Simulation summary

According to PBEsol, LiCeCu₂P₂(112̄0) [P3̄m1, no. 164] (slab thickness = 5.9 Å) has an average distance from each atom to its closest neighbor of 2.419 Å, a geometric slab thickness excluding atomic radii of 4.103 Å and a shortest interatomic distance of 2.263 Å.
At the MEAM (force field) level, Mn2Fe5 [P-1] shows a volume per atom of 12 Å^3/atom.
According to PET-OMat-S (machine-learned potential), FePd₃(100) [I4/mmm, no. 139] (slab thickness = 5.8 Å) has a specific surface energy of 1.6 J/m2.
According to HSE06, a neutral titanium-on-tungsten antisite defect in WTiO₄ [P2₁, no. 4] (supercell size: 24 atoms) has a theoretical widest DOS gap near the Fermi level EF of 2.704 eV and a theoretical energy separation between the highest filled and lowest empty states of 0.000 eV.
At the MACE-MPA-0 (machine-learned potential) level, Mn₂CoZn(110) [P4mm, no. 99] (slab thickness = 6.0 Å) shows a specific surface energy of 1.8 J/m2.
At the LDA level, NaP(001) [P2₁2₁2₁, no. 19] (slab thickness = 10.0 Å) shows a conduction band minimum below the vacuum level of 1.8 eV.
At the r²SCAN+SOC level, a neutral platinum-site vacancy (site 2 of 4) in Ta₂Pt₉In [P4/mmm, no. 123] (supercell size: 24 atoms) shows a DOS near EF (about ±0.4 eV) of 0.506 states/eV per atom.
According to HSE06, PtCu₆(101̄1) [R3̄m, no. 166] (slab thickness = 6.9 Å) has a theoretical bandgap of 0.0 eV.
At the PBEsol level, the (100) surface of Ti2Mo2N3 [I4/mmm] (8.4 Å film) shows a specific surface energy of 1.9 J/m2.
According to WC, Pd₂AuZn [Fm3̄m, no. 225] (remark: doubtful: it includes the strain energy of another functional's geometry) has an E_form of -0.3 eV/atom.
At the HSE06 level, KNa2ScI6 [R3] shows a theoretical widest DOS gap near the Fermi level EF of 3.683 eV and a theoretical energy separation between the highest filled and lowest empty states of 3.683 eV.
According to r2SCAN, In₅Cl₃I₂(010) [C2/m, no. 12] (slab thickness = 4.8 Å) has a conduction band minimum below the vacuum level of 2.5 eV.
At the rVV10 level, a silicon substitutional on germanium in SnGeO₃ [P2₁/c, no. 14] (on 1 of 8 sublattice sites) shows a unit-cell edge length a of 6.715 Å, a cell length b of 9.031 Å, a unit-cell parameter c of 5.882 Å, an average distance from the dopant site to its 4 nearest neighbors of 1.659 Å and a ΔV_atom/V_atom of -0.791 %.
According to N12, a gold substitutional on nickel in Mn₂Rh₉Ni [P4/mmm, no. 123] (on 1 of 4 sublattice sites) (remark: doubtful) has a DOS near EF (about ±0.4 eV) of 1.417 states/eV per atom, a spin polarization around the Fermi energy of 28.24 %, a cell spin magnetic moment of 16.42 Bohr magnetons and a maximum atom-resolved spin moment of 2.841 Bohr magnetons.
According to r2SCAN, a neutral iridium-on-zirconium antisite defect in Zr₂Ir₃PtSi₄ [P4̄m2, no. 115] (supercell size: 40 atoms) has a DOS near EF (about ±0.4 eV) of 0.384 states/eV per atom.
According to r2SCAN, Ga substituting for Sc (site 2 of 2) in Sc2AlN3 [Pmmn] (1 in 16) has a unit-cell edge length a of 3.052 Å, a cell length b of 4.408 Å, a unit-cell parameter c of 9.186 Å, an average distance from the dopant site to its 6 nearest neighbors of 2.169 Å and a ΔV_atom/V_atom of -0.773 %.